Compound, System, Method, Remark, Electron SBH at the interface on the tail side of the polarization vector [eV], n-type Schottky barrier with polarisation pointing towards the interface [eV], p-type Schottky barrier with polarisation pointing away from the interface [eV], Depth of the valence-band maximum below the electrode Fermi level (P toward the interface) [eV]
a shorted capacitor of polar (Pca21) Hf0.5Zr0.5O2 (001) between Ti-ended TiN(111) electrodes, "8 cation planes thick, ordered alloy, rock-salt TiN strained to fit the film, abrupt single-domain model, polarization counted from cubic fluorite, with 1/2 O added for each outermost cation at its top interface, polarized away from the top interface", HSE06 band edges on the r²SCAN+rVV10 line-up, this method missed its lab check; the film became distorted at an interface, 1.09, 0.95, 4.66, 4.80
wurtzite Al0.67Sc0.33N(0001) capacitor with short-circuited Rh(110) electrodes, "monodomain ferroelectric 8 cation layers thick, fcc Rh strained to be commensurate with it, less abundant cation ordered into zigzag chains, sharp interfaces", RPBE on r²SCAN+rVV10 geometries, the same calculation in HSE06 missed its lab check; the electrode is strained by up to 5.0%, 1.71, 0.85, 1.00, 1.85
a shorted capacitor of polar (Pca21) Hf0.5Zr0.5O2 (001) between TaN(001) electrodes, "8 cation planes thick, ordered alloy, rock-salt TaN strained to fit the film, abrupt single-domain model, polarization counted from cubic fluorite", TASK on r²SCAN+rVV10 geometries, the same calculation in HSE06 missed its lab check; the electrode is strained by up to 6.9%, 1.64, 1.19, 3.69, 4.14
"Mo/o-Hf0.5Zr0.5O2/Mo stack in short circuit ((001)-oriented Pca2_1 film, (110)-oriented metal)", "8 cation planes thick, ordered alloy, bcc Mo strained to fit the film, abrupt single-domain model, polarization counted from cubic fluorite, with 1/2 O removed and 1/2 N added for each outermost cation at its top interface, polarized away from the top interface", PBEsol on r²SCAN+rVV10 geometries, the same calculation in HSE06 missed its lab check, 1.28, 1.20, 2.76, 2.84
"W/o-Hf0.5Zr0.5O2/W stack in short circuit ((001)-oriented Pca2_1 film, (110)-oriented metal)", "8 cation planes thick, ordered alloy, bcc W strained to fit the film, abrupt single-domain model, polarization counted from cubic fluorite, with 1/2 O added and 1/2 H added for each outermost cation at its top interface, polarized away from the top interface", LDA on r²SCAN+rVV10 geometries, the same calculation in HSE06 missed its lab check, 1.36, 1.54, 2.63, 2.44
ferroelectric orthorhombic (Pca2_1) Hf0.5Zr0.5O2(111) sandwiched between short-circuited Pd(111) electrodes, "monodomain ordered-alloy ferroelectric 6 cation layers thick, fcc Pd constrained to its in-plane lattice, abrupt interfaces, polarization with respect to Fm-3m fluorite", PBEsol with a finer k-mesh on r²SCAN+rVV10 geometries, the same calculation in HSE06 missed its lab check, 2.08, 1.93, 1.94, 2.09
wurtzite Al0.67Sc0.33N(0001) capacitor with short-circuited Pt(111) electrodes, "8 cation planes thick, ordered alloy with zigzag chains of the rarer cation, fcc Pt strained to fit the film, abrupt single-domain model, with 1/3 N removed for each outermost cation at its top interface, polarized away from the top interface", HSE06 band edges on the r²SCAN+rVV10 line-up, this method missed its lab check, 1.97, 2.57, 2.31, 1.71
polar tetragonal (P4mm) BaTiO3(001) slab between the (001) faces of two short-circuited chromium electrodes, "16 cation planes thick, ending in TiO2 below and BaO above, bcc Cr strained to fit the film, single domain, polarized away from the top interface, reached by spontaneous reversal from the opposite polarity", HSE06 band edges on the r²SCAN+rVV10 line-up, "this method missed its lab check; carriers spilled into the film in r2SCAN+rVV10, so barriers and fields reflect a pinned band edge, not the interface", -0.10, 0.42, 3.44, 2.92
a shorted capacitor of tetragonal (P4mm) BaTiO3 (001) between LaO-ended LaNiO3(001) electrodes, "17 cation planes thick, ending in TiO2, cubic perovskite LaNiO3 strained to fit the film, abrupt single-domain model", PBEsol on r²SCAN+rVV10 geometries, "the same calculation in HSE06 missed its lab check; carriers spilled into the film in r2SCAN+rVV10, so barriers and fields reflect a pinned band edge, not the interface", 0.46, -0.38, 1.34, 2.18
wurtzite-structured AlN(0001) thin film with rhenium (0001) top and bottom electrodes shorted together, "8 cation planes thick, hcp Re strained to fit the film, abrupt single-domain model", HSE06 band edges on the r²SCAN+rVV10 line-up, this method missed its lab check, 2.68, 2.93, 3.00, 2.75
tetragonal (P4mm) PbTiO3(001) sandwiched between SrO-terminated SrRuO3(001) electrodes under short-circuit conditions, "13 cation planes thick, ending in TiO2, cubic perovskite SrRuO3 strained to fit the film, abrupt single-domain model, polarity named as it started", PBEsol with a finer k-mesh on r²SCAN+rVV10 geometries, the same calculation in HSE06 missed its lab check; the film lost most of its polarization as it relaxed; sensitive to spin; a band edge may be pinned at the Fermi level, 0.79, 0.32, 0.73, 1.20
a shorted capacitor of tetragonal (P4mm) KNbO3 (001) between VN(001) electrodes, "17 cation planes thick, ending in NbO2, rock-salt VN strained to fit the film, abrupt single-domain model", spin-polarized r²SCAN+rVV10 on geometries relaxed without spin, "the same calculation in HSE06 missed its lab check; sensitive to the k-mesh; carriers spilled into the film in r2SCAN+rVV10, so barriers and fields reflect a pinned band edge, not the interface", -0.34, -0.36, 2.32, 2.34